Relaxed structures from a DFT study of the aqueous cleavage of the Si-O bond of Si(CH3)(OH)2-OSiH3 (a cluster model of a low-k organosilicate) by F⁻; 2 further explicit waters

They can include metastable forms and fragments. Learned potentials proposed many of the starting structures.

The reactants' complex (1 C, 1 F, 12 H, 5 O and 2 Si atoms, charge -1, singlet), relaxed in B3LYP-D4 in a continuum of water:
21
pbc="F F F"
C -2.014 0.4 1.906
Si -0.798 0.438 0.523
O -1.564 0.61 -0.91
O 0.284 1.649 0.782
O 0.043 -1 0.469
Si 0.77 -2.082 1.48
F -0.04 0.978 -2.922
O 1.664 2.255 -1.469
O 0.882 -1.434 -2.354
H -2.584 1.341 1.956
H -1.501 0.259 2.871
H -2.727 -0.43 1.773
H -1.008 0.766 -1.737
H 0.86 1.906 0.013
H 1.46 -3.086 0.639
H 1.756 -1.397 2.352
H -0.246 -2.752 2.328
H 2.51 1.787 -1.523
H 1.055 1.776 -2.104
H 0.568 -0.546 -2.662
H 0.632 -1.436 -1.413

The products' complex (1 C, 1 F, 12 H, 5 O and 2 Si atoms, charge -1, singlet), relaxed in B3LYP-D4 in a continuum of water:
21
pbc="F F F"
C 2.128 2.433 1.693
Si 1.058 0.984 1.328
O 1.95 -0.379 1.198
O 0.097 1.243 0.046
O -1.216 -0.768 -0.838
Si -2.711 -1.068 -0.302
F 0.079 0.765 2.625
O 0.782 -2.335 -0.207
O -0.689 -0.434 -3.424
H 2.805 2.637 0.848
H 1.518 3.333 1.873
H 2.741 2.246 2.589
H 1.574 -1.148 0.682
H -0.454 0.458 -0.318
H -3.161 -0.059 0.706
H -3.725 -1.054 -1.4
H -2.82 -2.404 0.359
H -0.017 -1.792 -0.5
H 1.257 -2.554 -1.022
H -0.902 -0.549 -2.453
H -0.293 0.447 -3.485

An intermediate (1 C, 1 F, 12 H, 5 O and 2 Si atoms, charge -1, singlet), relaxed in B3LYP-D4 in a continuum of water:
21
pbc="F F F"
C -2.139 0.048 0.31
Si -0.716 -1.021 -0.284
O -0.311 -2.455 0.517
O 0.113 -0.601 -1.713
O 0.524 -0.157 0.658
Si 1.956 -0.671 1.251
F -1.84 -1.97 -1.312
O 0.275 2.556 0.672
O 0.749 2.069 -2.086
H -1.887 0.652 1.193
H -2.441 0.74 -0.496
H -3.02 -0.569 0.546
H -0.801 -3.217 0.178
H 0.543 1.11 -1.995
H 1.809 -1.44 2.515
H 2.782 0.53 1.553
H 2.71 -1.513 0.284
H 1.049 2.896 1.144
H 0.349 1.569 0.736
H 0.622 2.405 -1.174
H -0.326 -0.961 -2.498
